Computed values

When Hf2RbSe6 (space group Immm) is calculated with r2SCAN+rVV10, the spectral width of the hyperbolic region is 1.92 eV, the C* is 15, the lightness in CIE L*a*b* colour space is 67, the a* value is -1, the b* color value (+ yellow, − blue) is 15 and the lowest of the three principal plasma energies is 0.06 eV. When Sn2Mg2Ca (space group I4/mmm) is calculated with DFT-r2SCAN, the spectral width of the hyperbolic region is 1.14 eV, the C* is 7, the lightness in CIE L*a*b* colour space is 79, the a* value is -2, the b* color value (+ yellow, − blue) is -7 and the lowest of the three principal plasma energies is 1.45 eV. We ran r2SCAN+rVV10 on ordered PtIn1.5Ga0.5 (space group P42/mcm) and found that its spectral width of the hyperbolic region is 0.00 eV, its C* is 29, its lightness in CIE L*a*b* colour space is 85, its a* value is 5, its b* color value (+ yellow, − blue) is 29 and its lowest of the three principal plasma energies is 7.30 eV. When Nb5PbSe8 (space group C2/m) is calculated with DFT-r2SCAN, the spectral width of the hyperbolic region is 0.00 eV, the C* is 10, the lightness in CIE L*a*b* colour space is 72, the a* value is 1, the b* color value (+ yellow, − blue) is 10 and the lowest of the three principal plasma energies is 0.86 eV.